First-principles data

[DFT (LDA)] polar orthorhombic HfO2 with Sn substituting for 6.25% of the cations, (111)-oriented film at -2% biaxial strain, single Hf30Sn2O64 special quasirandom structure (remark: not checked against measurements): mean static dielectric constant at fixed strain = 19.9, out-of-plane static dielectric constant at fixed strain = 21.1, one third of the trace of the optical dielectric tensor = 5.17, static relative permittivity εr along the long axis a at constant strain = 17.9, ε22^S (static) = 21.5, low-frequency dielectric constant along [001], the polar axis, at constant strain = 20.3
[r2SCAN ΔSCF on r2SCAN+rVV10 geometries] bare Rh(111), surface Rh atom (bonded to 9 Rh, and to C of the adsorbate; 0.1 Å above the adsorbate-free surface's top heavy atom; one of 2 alike) beside intact adsorbed benzotriazole, coverage 1.01 per nm² (remark: its lab check passed, but had no case like this): Rh 3d5/2 BE (vs. EF, one-point calibration to experiment) = 306.93 eV, Rh 3d5/2 binding energy shift relative to the substrate peak = -0.29 eV, Rh 3d5/2 core-level shift excluding final-state screening, relative to the same line of the substrate = -0.48 eV, core-hole screening contribution to the Rh 3d5/2 BE shift relative to the substrate signal = 0.19 eV
[ωB97M(2)//PBE0-D3(BJ)] gas-phase reaction HfCl4(NCMe) → HfCl4 + MeCN, NCMe: acetonitrile (remark: not checked against measurements): DH_298 (bond dissociation enthalpy) = 69.7 kJ/mol
[RPBE on rescaled r2SCAN geometries] Ir (iridium) (space group #225), freestanding 1.78 nm (111) film, 8 ML, T = 300 K, I ∥ [10-1] (remark: not checked against measurements): conductance per unit width in the ballistic limit (Fermi energy shifted by -0.2 eV) = 42.2 G₀/nm, conductance per unit width in the ballistic limit (Fermi energy shifted by -0.1 eV) = 40.7 G₀/nm, conductance per unit width in the ballistic limit (Fermi energy shifted by +0.1 eV) = 38.2 G₀/nm, conductance per unit width in the ballistic limit (Fermi energy shifted by +0.2 eV) = 37.8 G₀/nm
[r2SCAN+rVV10] In-doped wurtzite AlN with In on 8.33% of cation sites, (0001)-oriented film at +3% biaxial strain, single Al44In4N48 special quasirandom structure: average AIM (Bader) charge of Al = 2.49 e, average AIM (Bader) charge of In = 1.56 e, average AIM (Bader) charge of N = -2.42 e
[DFT-PBEsol] wurtzite GaN with Sc on 41.7% of the cation sites, (0001) film at -1% biaxial strain, one quasi-random Ga28Sc20N48 cell, lowest unconstrained path found for polarization reversal in 48 formula units (remark: not checked against measurements): energy barrier for polarization reversal = 74.0 meV per formula unit
[DFT-r2SCAN] Hf0.5Zr0.5O2:(Ga,F) in the polar Pca2₁ phase, 6.25% cation-site Ga and 3.12% anion-site F, fully relaxed (zero stress), one Hf15Zr15Ga2O62F2 SQS realization, single ferroelectric domain, Voigt axes 1 ∥ long lattice vector and 3 ∥ P counted from fluorite (remark: not checked against measurements): second-order elastic constant C11 = 312 GPa, second-order elastic constant C22 = 381 GPa, second-order elastic constant C33 = 391 GPa, second-order elastic constant C23 = 128 GPa, second-order elastic constant C13 = 91 GPa, second-order elastic constant C12 = 114 GPa
[HSE06 + transition-state theory with a kT/h prefactor] a Si dangling bond (backed by two Si and one O) near the interface of HfO2 on Si(001), 0.4 Å into the Si from interface 1, the upper (001) face of Si against HfO2, total charge +1, reaction: among the atoms of Si-H + H in a bond of the channel, a step that breaks Si-H, Si-O and Si-H and forms Si-Si, Si-H, O-H and Hf-O (remark: one path at one site in one model; a more direct path may be much lower; not checked against measurements): common logarithm of the forward rate coefficient in s⁻¹, with zero-point correction, at 125 °C = -22.2, common logarithm of the forward rate coefficient in s⁻¹, with zero-point correction, at 400 °C = -7.6, log10 of the backward rate constant in s⁻¹, including ZPE correction, at 125 °C = -11.1, log10 of the backward rate constant in s⁻¹, including ZPE correction, at 400 °C = -1.1